First-principles data

transition state of the gas-phase ligand exchange MoH2Cp2 + Al(N(CH3)2)3 → MoH(N(CH3)2)Cp2 + AlH(N(CH3)2)2, S = 0 pathway / ωB97X-D3(BJ) / length of the breaking Mo–H bond 2.41 Å / Mayer bond order of the breaking Mo–H bond 0.21 / length of the breaking Al–N bond 1.87 Å / Mayer bond order of the breaking Al–N bond 0.77 / interatomic distance R(Mo-N) of the incipient bond 2.89 Å / MBO of the forming Mo–N bond 0.23
an adlayer of NH2 on Al/Ru-terminated RuAl(110), 1.01 nm² cell / optB88-vdW//rev-vdW-DF2 (remark: not checked against measurements) / integral formation energy per adsorbate at 1.0 nm⁻², NH3(g)/H2(g) references -0.63 eV / integral formation energy per adsorbate at 3.9 nm⁻², NH3(g)/H2(g) references -0.56 eV / integral formation energy per adsorbate at 5.9 nm⁻², NH3(g)/H2(g) references -0.51 eV / integral formation energy per adsorbate at 7.9 nm⁻², NH3(g)/H2(g) references -0.48 eV / integral formation energy per adsorbate at 9.9 nm⁻², NH3(g)/H2(g) references -0.41 eV / integral formation energy per adsorbate at 11.8 nm⁻², NH3(g)/H2(g) references -0.36 eV
IrO adsorbed on Ir(100) / rev-vdW-DF2 / net Bader charge of the adsorbate -0.07 e / Δφ on adsorption at 1.19 nm² per adsorbate 0.33 eV / highest harmonic vibrational frequency of the adsorbate 937 cm⁻¹
ordered Mg0.25Zn0.75Se (P-43m, no. 215), Ru dopant on a Mg site, ordered structure, atoms exchanged with the bulk elements / rev-vdW-DF2 with HSE06 band edges (remark: not checked against measurements) / energy of defect formation with the Fermi level at the gap centre 4.59 eV / stable charge state q at midgap E_F 1 e
HfZrO4 (Pc), Au on Hf's site, polar orthorhombic phase, Hf and Zr in alternate (001) planes, charge 0, spin 1/2, about C1 symmetry, nucleus: Au with 5 O at 2.00 to 2.20 Å, part of the defect, 2.2 Å from the atom with the most spin / PBEsol on HSE06 geometries / spin density integrated over the atom's Voronoi cell 0.329 electrons
hafnon (hafnium silicate), Co dopant on a Hf site, charge +1, spin 3, about C1 symmetry, nucleus: Co with 5 O at 1.93 to 2.13 Å, part of the defect and with the most spin / hybrid DFT (HSE06) (remark: transition-metal guests' couplings missed their lab check; a lower, rearranged state exists; the ground state is unsure; the orbital term is left out, and may be large) / ⁵⁹Co HFC principal value A_ii of least magnitude -57.8 MHz / principal component of A(⁵⁹Co) with intermediate magnitude -132 MHz / largest-magnitude principal value of the ⁵⁹Co hyperfine tensor -161 MHz / core-polarization contribution to the isotropic hyperfine coupling of ⁵⁹Co -141 MHz
the aqueous oxidation of the Si-Ge bond of Si(OH)3-Ge(SiH3)3 (a cluster model of SiGe) by H2O2, 3 further explicit waters, etchant at 1 mol/L, multistep oxidation / PBE0-D3(BJ)/SMD//B3LYP-D4 (remark: this method missed its lab check; ωB97M-V's barriers for Ge and SiGe are far above those from measured etch rates) / free energy of activation ΔG_act (25 °C, max. rise from reactants or any prior minimum) 68.7 kJ/mol / common logarithm of the transition-state theory (TST) rate per bond per second in 1 molar etchant at 25 °C 0.8
benzotriazole adsorbed on bare monoclinic HfO2(-111), molecular adsorbate, areal density 0.76 nm⁻² / r2SCAN+rVV10 (remark: at best metastable, as a reacted form is lower in r2SCAN+rVV10) / net Bader charge of the adsorbate 0.08 e / vacuum level shift ΔE_vac due to adsorption -1.34 eV
α-aluminum oxide (R-3c, no. 167), W dopant on an Al site, total magnetic moment 3 μB for q = 0 and 2 μB for q = -1 / DFT (r2SCAN) (remark: a lower state was found) / mass-weighted structural difference ΔQ = (Σ m_i ΔR_i²)^½ between charge states 0 and -1 2.58 amu^½ Å / peak atomic displacement for the 0/-1 charge-state pair 0.17 Å
amorphous In-Ga-O with In:Ga = 2:1, 12 O atoms (those within 4 Å of the defect) at an O vacancy holding one H (charge +1; as H on metal; the missing O was bonded to 2 In and 2 Ga; nearest metals In at 1.9 Å, Ga at 2.0 Å, In at 2.1 Å, Ga at 2.9 Å and Ga at 3.6 Å) / DFT (r2SCAN) (remark: not checked against measurements; a learned potential made the glass; includes a lasting rearrangement of the glass; without the cell's charged background, about 0.2 eV higher per unit of positive charge) / initial-state contribution to the mean oxygen 1s binding-energy shift from the same atoms in the absence of the defect -0.12 eV
fully strained Si0.5Ge0.5 on Si(001), Ge vacancy (charge -1; spin moment 1 μB; 3.5 Å into the Si0.5Ge0.5 from the interface; nearest its centre are Si at 1.9 Å, Si at 2.0 Å and Ge at 2.0 Å) in a stack / PBEsol on HSE06 geometries (remark: atoms' shifts narrowly missed their lab check; one small model of the interface) / defect-induced initial-state ΔE_B(Si 2p) for one atom at a distance of 4.4 Å from the defect center -0.19 eV
the reaction Rh(C2H4)2(acac)* → Rh(CH3C(O)CHC(CH2)O)(C2H4)2* + H* on Rh(111) precovered with 10.2 O per nm², 1.57 nm² cell, acac: acetylacetonate / harmonic transition-state theory on RPBE//rev-vdW-DF2 (remark: any barrier to entering the layer is left out; may be too fast, as any rise to the separated fragments isn't counted) / log10 of the reactive sticking probability at 300 °C, assuming no blocking by the layer -23.7
Ru(chd)(CO)3* → Ru(cyclo[CH2CHCHCHCHCH])(CO)3* + H* on Ru(10-15)/NH (5.9 NH per nm²), 1.69 nm² cell, chd: 1,3-cyclohexadiene / rev-vdW-DF2 (remark: this method missed its lab check on clean surfaces' barriers; the layer rearranges into a higher form than its reference, and a lower one may exist; an adsorbed state may be short-lived; the search may have missed a lower arrangement of the layer; DFT didn't follow the whole path) / barrier height from the adsorbed reactant to the transition state 1.37 eV
gas-phase dissociation NbCl4(NEtMe)⁻ → NbCl4 + NEtMe⁻ / ωB97M-V//ωB97X-D3(BJ) (remark: not checked against measurements) / ΔE_diss(0 K) 4.58 eV
the reaction ZrHI3* → ZrI3* + H* on Al-terminated D023-ZrAl3(110) / harmonic transition-state theory on optB88-vdW//rev-vdW-DF2 (remark: the same calculation in rev-vdW-DF2 missed its lab check on barriers) / lg(k_fwd/s⁻¹) at 200 °C 7.9 / lg(k_fwd/s⁻¹) at 300 °C 8.8 / lg(k_fwd/s⁻¹) at 400 °C 9.5 / log10(k_rev/s⁻¹) at 300 °C, per site at unit coverages 12.3
α-cristobalite SiO2(101) with a single-silanol density of 4.9 nm⁻², band of the O-H stretch of weakly hydrogen-bonded OH bonded to Si (the higher in wavenumber of 2 such; one mode per cell) at the reacting site before the step Hf-O-H* + TiCl4 → Hf-O-TiCl3* + HCl (earlier: HfCl4 binds at O-H and loses Cl as HCl, then H2O replaces the grafted group's Cl with OH, releasing HCl (three times)), cell area 1.6 nm² / rev-vdW-DF2 (remark: such values missed their lab check in r2SCAN+rVV10) / ω_harm 3637 cm⁻¹
bixbyite indium(III) oxide, vanadium dopant on an In site, charge 0, spin 1, on the In site with 6 O at a mean 2.19 Å, about C2 symmetry, nucleus: In with 6 O at 2.16 to 2.21 Å, 3.34 Å from the atom with the most spin, mean of 2 alike / PBEsol on HSE06 geometries (remark: the isotropic part lacks core polarization) / isotropic hyperfine coupling constant a_iso for ¹¹⁵In 151 MHz / ¹¹⁵In anisotropic HF coupling A_aniso (A∥ = A_iso + 2A_aniso) 0.88 MHz
amorphous In-Zn-O with In:Zn = 1:2, O atom (of a hydroxyl; neighbours In at 2.09 Å (which has 5 O), In at 2.17 Å (6 O); H at 0.980 Å; 0.98 Å from the defect) at interstitial H (charge +1; as a hydroxyl; nearest metals Zn at 2.3 Å, In at 2.6 Å, In at 2.8 Å, In at 2.9 Å and Zn at 3.2 Å), spectral broadening 1 eV, measured ZnO peak used as the energy calibration standard / r2SCAN with half a core hole (remark: such values missed their lab check; a learned potential made the glass) / O K-edge XANES onset energy at σ = 0.25 Mb 533.28 eV / spectral centroid E_c of the oxygen K-edge absorption in the range 528 to 548 eV 539.72 eV / O K-edge XANES peak energy (peak 1 of 2) 536.1 eV / energy of the 2nd of 2 maxima in the oxygen K-edge X-ray absorption spectrum 539.7 eV
reaction ScBr3* + Si* → ScBr2* + SiBr* on Sc/Si-terminated ScSi(010) (axes c < a < b) / harmonic transition-state theory on RPBE//rev-vdW-DF2 / log10 of the forward rate coefficient in s⁻¹ per surface site at 200 °C, for unit coverages of the reactants -6.8 / log10 of the forward rate coefficient in s⁻¹ per surface site at 300 °C, for unit coverages of the reactants -3.3 / log10 of the forward rate coefficient in s⁻¹ per surface site at 400 °C, for unit coverages of the reactants -0.9
bond scission of adsorbed CCHCHCHO that gives CHCHCHC* and O* on platinum (111) / harmonic transition-state theory on RPBE//rev-vdW-DF2 / lg(k_fwd/s⁻¹) at 200 °C -4.1 / lg(k_fwd/s⁻¹) at 300 °C -1.1 / lg(k_fwd/s⁻¹) at 400 °C 1.0 / log10(k_rev/s⁻¹) at 300 °C, per site at unit coverages 3.4
cubic diamond (carbon), complex formed by substitutional Be and substitutional Ge, charge -1, spin 1/2, about C3v symmetry, nucleus: C with 4 C at 1.54 to 1.56 Å, 4.22 Å from the atom with the most spin, mean of 3 alike / DD-PBE0 on HSE06 geometries / carbon-13 contact hyperfine coupling 7.73 MHz / anisotropic ¹³C HFC A_aniso (A∥ = A_iso + 2A_aniso) 0.60 MHz / spin density integrated over the atom's Voronoi cell 0.005 electrons
reaction Ni(iPr-dad)2* → Ni(CH3CH(CH3)NCHCHNC(CH3)CH3)(iPr-dad)* + H* on Al/Ni-terminated NiAl(110) precovered with 1.8 CH3CH(CH2)CH3 per nm², 1.64 nm² cell, iPr-dad: 1,4-diisopropyl-1,4-diazabutadiene / RPBE//rev-vdW-DF2 (remark: the reactant is unbound in this method, so this means little) / barrier height from the adsorbed reactant to the transition state 1.07 eV
initially bare Mo(211), after adsorbing 1.0 Br per nm², removal of one surface atom as Mo(g), 0.97 nm² cell / rev-vdW-DF2//r2SCAN+rVV10 (remark: not checked against measurements; an upper bound; its electronic state is in doubt; r2SCAN+rVV10's magnetism here may be an artefact) / energy of removal at the most favourable site found, using surface ligands where any are needed 7.73 eV
reaction ZrCp2Cl2* → ZrCpCl2* + (Cp)* on Si-terminated ZrSi2(021) (axes c < a < b) / rev-vdW-DF2 (remark: the barrier may be far too high, as the path may not begin at the reactant's lowest pose; the saddle is mainly another motion than the bond's breaking) / Zr–C distance in the transition state, breaking bond 2.50 Å / absolute value of the transition-state imaginary frequency, frozen slab 39 cm⁻¹ / Q_ads^TS (Bader, net) -0.30 e / ΔZPE‡ (forward) -0.05 eV